First-principles data

crystal  space group  system  theory  remark  E<sub>form</sub> [eV/atom]  experiment
monoclinic AgCuCo<sub>2</sub>W<sub>2</sub>Ti<sub>2</sub>  Pm  2 + 2 superlattice  BEEF-vdW  doubtful: it includes the strain energy of another functional's geometry  0.15  -
cubic FeVMnSi  F-43m  1 + 1 superlattice  rMS-RPBEl  not the ground state; doubtful: it includes the strain energy of another functional's geometry  -0.29  -
monoclinic Hg<sub>3</sub>S<sub>2</sub>Se  Cc  -  r²SCAN+rVV10  -  -0.22  -
monoclinic InCdAgS<sub>3</sub>  Cm  -  LAK  doubtful: it includes the strain energy of another functional's geometry  -0.78  -
TaNbN2  Pmm2  2 + 2 superlattice  SevenNet-0 (machine-learned potential)  -  -0.94  -
orthorhombic Ga<sub>4</sub>ScHf  Pmma  2 + 2 superlattice  SevenNet-0 (machine-learned potential)  -  -0.46  -
MnFe2Ge  P4/mmm  -  r2SCAN meta-GGA  -  -0.10  -
tetragonal CuKC<sub>2</sub>  P4<sub>2</sub>/mmc  -  DFT (PBEsol)  -  0.38  -
orthorhombic AlFeCr<sub>2</sub>  Immm  -  RPA@r²SCAN  -  -0.11  -
trigonal SrNa<sub>2</sub>SeS  P3m1  1 + 1 superlattice  SOGGA  -  -1.40  -
orthorhombic ordered SnMo<sub>0.5</sub>W<sub>0.5</sub>O<sub>4</sub>  Imm2  1 + 1 superlattice  WC  doubtful: it includes the strain energy of another functional's geometry  -1.73  -
Co2NiPdSi4  P1  1 + 1 superlattice  PET-OMat-S (machine-learned potential)  -  -0.45  -
tetragonal ZnSe  P4<sub>2</sub>/mnm  -  DFT (PBEsol)  -  -0.61  ZnSe (F-43m): formation enthalpy = -163 kJ/mol (298 K)
monoclinic ordered TiMoS<sub>2.5</sub>Se<sub>1.5</sub>  Cm  -  GAM  doubtful: it includes the strain energy of another functional's geometry  -0.45  -
orthorhombic CoPt<sub>2</sub>Mo  Cmcm  -  SOGGA11  doubtful: it includes the strain energy of another functional's geometry  -0.24  -
monoclinic Sn<sub>2</sub>Au<sub>2</sub>Ca  C2/m  -  optPBE-vdW  doubtful: it includes the strain energy of another functional's geometry  -0.46  -